Simulation summary

| Compound | Space group | Functional | Gap slope with pressure [meV/GPa] | Calculated gap slope with log volume [eV] | Calculated least direct gap slope with log volume [eV] | Hydrostatic bulk modulus [GPa] |
|---|---|---|---|---|---|---|
| YCoTeO6 | P-31c | r2SCAN+U | 15.4 | -2.58 | -2.68 | 167 |